| compound | symmetry | case | theory | remark | result |
|---|---|---|---|---|---|
| C12H8N2Te4 | P-1 | - | rVV10 | - | density of states within about 0.4 eV of the Fermi energy 0.107 states/eV per atom; G_VRH 10.21 GPa; Hill Young's modulus E_H 26.54 GPa; Poisson's ratio (Hill) 0.299 |
| V4Pd4AgAu3 | C2 | +0.5% (001) biaxial strain | r²SCAN | - | density of states within about 0.4 eV of the Fermi energy 0.842 states/eV per atom; spin polarization near E_F 42.16 %; maximum local spin moment 1.732 Bohr magnetons |
| Ag3TeSe4 | Cmmm | uniaxially strained by +0.5% along [001] | GGA-PBEsol | doubtful | density of states within about 0.4 eV of the Fermi energy 0.431 states/eV per atom |
| W2VMoS8 | Imm2 | - | rev-vdW-DF2 | - | density of states within about 0.4 eV of the Fermi energy 0.304 states/eV per atom |
| Ta5VPt2 | P-4m2 | ferromagnetically ordered | HSE | - | density of states within about 0.4 eV of the Fermi energy 0.508 states/eV per atom; spin polarization near E_F 10.14 %; maximum local spin moment 1.566 Bohr magnetons |
| VPtS3Se | P3m1 | ferromagnetically ordered | TM | - | density of states within about 0.4 eV of the Fermi energy 0.378 states/eV per atom; spin polarization near E_F 74.22 %; maximum local spin moment 1.169 Bohr magnetons |
| Nb3Mn5Co3Zn | P3m1 | -0.75% uniaxial strain along [0001] | GGA-PBEsol | - | density of states within about 0.4 eV of the Fermi energy 1.171 states/eV per atom; spin polarization near E_F -3.16 %; maximum local spin moment 0.661 Bohr magnetons; energy relative to the unstrained structure 0.670 meV per atom; longitudinal stress in uniaxial tension (+) or compression (−) -2.144 GPa |
| La9Fe2Sn3 | P-3m1 | - | GGA-PBEsol | - | density of states within about 0.4 eV of the Fermi energy 0.767 states/eV per atom |
| Sc3ZrIn2C2 | P-3m1 | - | GGA-PBEsol | - | density of states within about 0.4 eV of the Fermi energy 0.596 states/eV per atom |
| CuCoBr2I2 | P1 | - | GGA-PBEsol | - | density of states within about 0.4 eV of the Fermi energy 0.752 states/eV per atom; G_VRH 6.88 GPa; Hill Young's modulus E_H 16.88 GPa; highest Gamma-point phonon wavenumber of the calculated cell 260.9 cm⁻¹; maximum local spin moment 2.300 Bohr magnetons; Poisson's ratio (Hill) 0.227 |
| NbW3Se5Te3 | P3m1 | -1.5% uniaxial strain along [0001] | r2SCAN+rVV10 | - | density of states within about 0.4 eV of the Fermi energy 0.237 states/eV per atom; energy relative to the unstrained structure 0.851 meV per atom; longitudinal stress in uniaxial tension (+) or compression (−) -0.836 GPa |
| Pb3Be4S3Te4 | R3m | in the unit cell of Hg3Be4S3Te4 | r²SCAN | - | density of states within about 0.4 eV of the Fermi energy 0.143 states/eV per atom |